First-principles data

Formula; Space group; Case; Method; Remark; Result; experiment
Ba17O16; I4/m; -; r2SCAN; -; "least plasma energy over polarisations 1.43 eV; ratio of the second-greatest to the greatest of the three principal plasma energies 0.59; share of sunlight that a flat surface absorbs 84 %; plasmonic quality −ε1/ε2 at 1550 nm 1.90; reflectance at 1550 nm 31 %; contrast of the reflectance between polarisations at 1550 nm 80 points"; -
LaCuW2O8; P-1; -; r2SCAN; -; magnetic moment 0.00 μB/atom; -
AgCu2PSe4; Pmn21; temperature: 600, bands: hse06, carriers: holes, doping: 19; r2SCAN's bands fitted to HSE06's (with spin-orbit coupling); -; band gap of the bands used, in HSE06 with spin-orbit coupling 1.32 eV; -
TeO2; Ima2; -; HSE06, of the electrons alone, at long wavelengths; -; "birefringence 0.364; refractive index 2.021"; "TeO2 (amorphous): refractive index 2.239 (at 486.1 nm, ellipsometry); TeO2 (tellurite, Pbca): size of the birefringence 0.35 (single crystal, at 671 nm)"
Li2CuSb; F-43m; -; r2SCAN+rVV10; -; "shear modulus 41 GPa; Young's modulus 100 GPa"; -
ordered GaSn0.5Ge2.5; P-42m; -; r2SCAN; -; volume 24.4 Å³/atom; -
Ca2YN2; P-3m1; -; r2SCAN; -; "shear modulus 24 GPa; Young's modulus 64 GPa"; -
Cs6Ta5ReOCl4F30; P1; (001) facet; r2SCAN+rVV10; perhaps lowered by a distortion; surface energy 0.17 J/m2; -
orthorhombic perovskite lanthanum scandate; -; (100) facet; r2SCAN; -; surface energy 1.24 J/m2; -
Zr2BS; R-3m; -; r2SCAN; -; "shear modulus 102 GPa; Young's modulus 248 GPa"; -
MnRuSn; F-43m; -; r2SCAN, with independent particles; -; "film's extinction coefficient k at 193 nm 1.48; film's refractive index n at 193 nm 1.46; thickness for an optical density of 3 at 193 nm 74 nm"; -
difluorochloronium hexafluoroarsenate; C2/c; -; HSE06; -; calculated least direct gap 5.77 eV; -
K2Hf3O6(O2); P-1; -; r2SCAN0; -; "electronic permittivity 2.93; lowest optical vibration at Γ 61 cm⁻¹; highest vibration at Γ, with the longitudinal shift 1005 cm⁻¹"; -
MnFeF5; C2/c; -; r2SCAN+U; -; "largest atomic moment 4.14 μB; magnetisation 0.00 T; lead of parallel spins over the best other order -86 meV per magnetic atom"; -
YScPo2; P-3m1; -; r2SCAN; -; volume 30.2 Å³/atom; -
ordered Ge0.5Si0.5O2; I-4; -; r2SCAN; -; "largest coupling of a longitudinal thickness vibration 1.3 %; largest longitudinal piezoelectric strain coefficient 3.8 pC/N; largest longitudinal piezoelectric stress coefficient 0.18 C/m²; largest transverse coefficient e31,f of a clamped film 0.34 C/m²; largest longitudinal piezoelectric voltage coefficient 96.8 mV m/N; largest harvesting figure e31,f²/ε 2.7 GPa"; -
Ba2Gd2O5; P4mm; (102) facet; r2SCAN; -; surface energy 0.64 J/m2; -
Au3NbTe3Se; R3m; -; r2SCAN+rVV10; -; volume 29.1 Å³/atom; -
CaV2O5; Pmmn; temperature: 300; Boltzmann equation in PET-OMat, on a structure that the potential relaxed and DFT didn't; -; "share of the lattice thermal conductivity that is tunnelling between modes at 300 K by the Boltzmann equation in a learned potential 7.68 %; share of the heat-carrying phonons' scattering that is by four-phonon collisions at 300 K by the Boltzmann equation in a learned potential 10.0 %; free path beyond which half of the heat is carried at 300 K by the Boltzmann equation in a learned potential 6.9 nm; lattice thermal conductivity along a at 300 K by the Boltzmann equation in a learned potential 4.12 W/(m K); lattice thermal conductivity along b at 300 K by the Boltzmann equation in a learned potential 5.03 W/(m K); lattice thermal conductivity along c at 300 K by the Boltzmann equation in a learned potential 2.61 W/(m K)"; -
Ta4C3P; P63/mmc; (10-12) facet; r2SCAN+rVV10; -; work function 3.87 eV; -
ZrGe3; Cmcm; -; r2SCAN; -; calculated band gap 0.00 eV; -
Al3AsS3; P63mc; -; r2SCAN+rVV10; -; formation energy -1.02 eV/atom; -
Rb2CdSiTe2Se2; Fmm2; -; r2SCANh; -; "electronic permittivity 4.94; lowest optical vibration at Γ 40 cm⁻¹; highest vibration at Γ, with the longitudinal shift 409 cm⁻¹"; -
ordered Sn0.5Ge0.5Te; Cm; temperature: 300; Boltzmann equation in r2SCAN; -; "mean lattice thermal conductivity at 300 K by the Boltzmann equation in r2SCAN 1.64 W/(m K); lattice thermal conductivity in its worst direction at 300 K by the Boltzmann equation in r2SCAN 0.98 W/(m K); ratio of the best direction's lattice thermal conductivity to the worst's at 300 K by the Boltzmann equation in r2SCAN 2.02; mean width of the phonons, as a share of their frequency, at 300 K by the Boltzmann equation in r2SCAN 2.63 %; share of the lattice thermal conductivity that is tunnelling between modes at 300 K by the Boltzmann equation in r2SCAN 6.20 %"; -